First-principles data

r2SCAN run on Bi2 Br1 Cl1 Mg2 S4 (space group Cm, #8) finished: avg. 1NN shell distance (Bi site) = 2.747 angstrom
r2SCAN+D3(BJ) run on Bi2SSeTe (space group P21/m) finished: avg. 1NN shell distance (Bi site) = 2.923 angstrom